Task: estimate the r2SCAN result for Siᵢ in beta-Si₃N₄ (charge +2, atom: Si with 4 N at 2.06 to 2.52 Å and 1 Si at 2.62 Å, part of the defect).
Answer: ground-state Bader charge of Si 1.30 e and Si Bader charge variation ΔQ with respect to the perfect lattice -1.78 e

Task: estimate the HSE06 on r²SCAN+rVV10 geometries result for tetragonal (P42/nmc) Hf0.5Zr0.5O2 with Al on 6.25% of the cation sites, compensating vacancies on 1.56% of the O sites and uncompensated vacancies on 3.12% of the O sites (stress-free, one quasi-random Hf15Zr15Al2O61 cell) (remark: not checked against measurements).
Answer: highest occupied level relative to that of the polar Pca2_1 phase, aligned at the anions 0.36 eV and conduction-band-minimum shift from the polar Pca21 phase's value, anion-aligned 0.19 eV

Q: What does r²SCAN on HSE06 geometries give for Mg(Hf)-N(O) in baddeleyite-type HfO₂ (charge +2, spin 1/2, on the O site with 3 Hf at a mean 2.08 Å, about C1 symmetry, nucleus: N with 2 O at 1.31 to 1.36 Å, 1 Mg at 2.03 Å and 1 Hf at 2.61 Å, part of the defect and with the most spin) (remark: in a test radical the isotropic part was over 25% off the all-electron value)?
A: The ¹⁴N Fermi contact hyperfine constant is 41.7 MHz and the b(¹⁴N) in A∥ = a + 2b is 34.5 MHz.

Q: What does rev-vdW-DF2//r²SCAN+rVV10 give for the reaction O-H* + Hf(NEtMe)4 → O-Hf(NEtMe)3* + HNEtMe (first ligand exchange) on hydroxylated wurtzite ZnO(0001) surface with a bridging OH density of 5.6 nm⁻² (surface supercell of 1.08 nm²) (remark: r2SCAN+rVV10 missed its lab check on barriers; other bonds change too; the polar slab has an unscreened field)?
A: The overall energy barrier including desorption (largest rise from any state to a later one) is 0.49 eV.

Q: What does r2SCAN give for MnP-type NiSi with Mn substituted on Ni sites at the (110) twin boundary (solute coverage of one atom per 0.68 nm²) (remark: not checked against measurements)?
A: The E_seg at the most stable segregation site, relative to a substitutional site in bulk NiSi (negative if bound) is -0.14 eV.

Q: What does LC-ωPBE-D3(BJ)/SMD//B3LYP-D4 give for the aqueous-phase peroxyacetic acid oxidation of the Si-H bond in a Si(GeH₃)(SiH₃)₂-H cluster representing SiGe (3 additional explicit water molecules, 1 M etchant, single-step oxidation) (remark: this method missed its lab check)?
A: The Gibbs free energy of the reactant complex relative to the separated reactants at 25 °C is 20.3 kJ mol⁻¹, the ΔG‡ vs separated reactants (Si–O and H–O formation, Si–H and O–O cleavage, transfer of 2 H, 25 °C) is 163.0 kJ mol⁻¹ and the relative Gibbs energy of the post-reaction complex (25 °C, separated reactants as zero) is -389.3 kJ mol⁻¹.

Q: What does r2SCAN give for Ge(Zr)-Fᵢ in m-ZrO₂ (O site (3 × Zr, 2.05–2.16 Å), q = -1)?
A: The Bader effective charge of an individual O atom at a distance of 1.6 Å from the defect center is -1.27 e, the Bader effective charge of an individual O atom at a distance of 2.0 Å from the defect center is -1.33 e, the Bader effective charge of an individual Zr atom at a distance of 2.0 Å from the defect center is 2.68 e, the Bader effective charge of an individual O atom at a distance of 2.1 Å from the defect center is -1.30 e, the Bader effective charge of an individual Zr atom at a distance of 2.1 Å from the defect center is 2.67 e and the Bader effective charge of an individual O atom at a distance of 2.6 Å from the defect center is -1.29 e.

Q: What does ωB97X-D3(BJ) give for gaseous CuMe2⁻ (singlet, anion of: dimethylcopper)?
A: The Cu–C distance (center to ligand) is 1.973 Å and the C–Cu–C valence angle is 180 °.

Q: What does RPBE give for a Si dangling bond (backed by two Si and one O) near the interface of SiO2 on Si(001) (1.2 Å into the Si from interface 1, total charge 0, reaction: Si-H + HF → Si-F + H2) (remark: one path at one site in one model; the reactants have a lower arrangement; not checked against measurements)?
A: The IS energy vs. isolated neutral passivated site + HF(g) is 0.58 eV.

Q: What does RPBE//r²SCAN+rVV10 give for the reaction C (adatom) + Si (top layer) → C (top layer) + Si (adatom) (incorporation of an adatom) on clean Si(001)-(2×1) surface (surface supercell of 2.36 nm²) (remark: not checked against measurements)?
A: The incorporation energy (negative if favourable) is -0.63 eV.

Q: What does ωB97M-V//ωB97X-D3(BJ) give for gaseous BH(SMe) (name: hydrido(methanethiolato)boron) (remark: not checked against measurements)?
A: The adiabatic electron affinity EA_ad is 0.71 eV.

Q: What does r²SCAN-D4//ωB97X-D3(BJ) give for dissociative electron capture by gaseous CClI to give CCl + I⁻ (remark: not checked against measurements)?
A: The thermochemical onset at 0 K is -0.98 eV.

Task: estimate the r2SCAN result for polar orthorhombic (Pca21) Hf0.5Zr0.5O2 with Ce on 12.5% of the cation sites (stress-free, one quasi-random Hf14Zr14Ce4O64 cell, lowest unconstrained path found for polarization reversal in 32 formula units) (remark: not checked against measurements; may be too low; the saddle is unconfirmed).
Answer: ferroelectric switching barrier 38.8 meV per formula unit

Q: What does rev-vdW-DF2 give for *CH₃OH + *I → *CH₃O + *HI on Mo(321) (remark: this method missed its lab check)?
A: The E_TS − E_IS, with the reactants adsorbed separately as the initial state is 0.88 eV.

Task: estimate the rev-vdW-DF2//r²SCAN+rVV10 result for NMe3 adsorbed on Si0.5Ge0.5(100)-(2×1), with one H on each dimer atom (molecularly adsorbed at 0.82 per nm²) (remark: not checked against measurements; one random arrangement of the alloy).
Answer: adsorption energy, defined as E(adsorbate/surface) − E(surface) − E(free adsorbate) -0.29 eV

Task: estimate the TASK on r²SCAN geometries result for 4H-SiC:Te (P63mc, [Te] = 1.3×10²¹ cm⁻³, 2.78% of Si sites) (ordered array of neutral impurities on quasi-cubic (k) sites, 4 nearest-neighbor C, pure host's r2SCAN lattice, local symmetry C_1h, spin-orbit coupling neglected) (remark: not checked against measurements; another form is close in energy, and other methods may prefer it; the conduction band edge is ill-defined).
Answer: doping-induced shift of the lowest level of the split conduction band edge -1.008 eV, spectral weight of the lowest sublevel of the split CBM 35 %, shift of the second-lowest split CBM level upon doping 0.239 eV and fraction of conduction-band-edge spectral weight in the second lowest of the split levels 53 %

Q: What does HSE06 give for Si on Ga's site next to a vacancy of P in zinc-blende GaP [F-43m] (in its lowest form at each charge) (remark: not checked against measurements)?
A: The lowest eigenvalue of the elastic dipole tensor in charge state 0 (positive for lattice expansion) is -18.4 eV, the median of the three elastic dipole tensor eigenvalues for the defect with charge 0 (positive when the crystal tends to expand) is -7.9 eV and the P_1 in the 0 charge state (elastic dipole principal values ordered P_1 ≥ P_2 ≥ P_3, positive for dilatation of the crystal) is 1.8 eV.

Q: What does transition-state theory on HSE06-D3(BJ)//r²SCAN+rVV10 give for MoCl5 adsorbed on amorphous WO3 with 4.1 OH per nm² (a model of tungsten's native oxide) (1.46 nm² cell, gas at 10 Pa) (remark: not checked against measurements; one patch of a glass that a learned potential made)?
A: The common logarithm of the fraction of sites occupied by the intact molecule at equilibrium at 250 °C, disregarding reactions is -1.0.

Q: What does r2SCAN give for F on O's site in amorphous Ga-Zn oxide (Ga:Zn = 2:1) (at an O site originally bonded to Ga at 1.81 Å, Ga at 1.88 Å, Zn at 1.99 Å) (remark: a learned potential made the glass; not checked against measurements; one site in one model)?
A: The energy change on filling the oxygen vacancy from ½F₂ (charge 0 before and +1 after, Fermi level at the conduction band edge, negative if favourable) is -3.97 eV and the energy change on filling the oxygen vacancy from ½F₂ (charge +2 before and +1 after, Fermi level at the conduction band edge, negative if favourable) is -3.69 eV.

Q: What does scalar-relativistic Hartree-Fock give for a free pair of neutral hydrogen and boron atoms (head-on approach along the lowest potential curve found, at the stated c.m. energy) (remark: not checked against measurements)?
A: The apsis of the collision at 1000 eV is 0.0550 Å.

Task: estimate the r²SCAN+rVV10 result for wurtzite-type Al₀.₇₅Sc₀.₂₅N with indium substituted on 4.17% of the cation sites (0 GPa, Al₃₄Sc₁₂In₂N₄₈ quasirandom supercell, single configuration) (remark: this method missed its lab check).
Answer: k_t^2 14.3 %

Task: estimate the HSE06 result for substitutional Te on the S site in freestanding 1T-PtS₂ monolayer (remark: the defect holds the carrier little better than the perfect sheet does; such values missed their lab check).
Answer: transition level ε(0/-1) measured from the VBM 2.86 eV, transition level ε(0/-1) measured down from the CBM -0.17 eV and vacuum-referenced (0/-1) charge transition level -4.16 eV

Q: What does r2SCAN give for an O atom (bonded to 2 In and 1 Ga; 2.24 Å from the defect) at an O vacancy holding two H (charge 0; as two H on metals; the missing O was bonded to 2 In, 1 Ga and 1 Zn; nearest metals In at 1.8 Å, Ga at 2.1 Å, Zn at 2.4 Å, In at 2.4 Å and In at 3.4 Å) in amorphous oxide with a metal composition of In:Ga:Zn = 2:3:1 (remark: not checked against measurements; a learned potential made the glass; with the core hole its sign may differ)?
A: The initial-state O 1s core-level binding energy shift relative to the O average in the defect-free film is -0.04 eV and the O 1s binding energy shift without final-state effects, relative to the same atom in the absence of the defect is 0.24 eV.

Q: What does rev-vdW-DF2 give for Al(N(CH₃)₂)(C₂H₅) on the Al-terminated Al₃Ta(110) surface (remark: this method missed its lab check)?
A: The E_f (vs. Al(s), CH₄(g), NH₃(g), H₂(g)) is 1.43 eV.